Computed values

compound	symmetry	system	theory	remark	Ru–F nearest-neighbour bond length for charge -2 [Å]	Ru off-site displacement, q = -2 [Å]	Ru–F nearest-neighbour bond length for charge -3 [Å]	Ru off-site displacement, q = -3 [Å]
CaF₂	No. 225	Ru_Ca	r2SCAN meta-GGA	this charge state isn't settled	2.11	1.34	2.11	1.10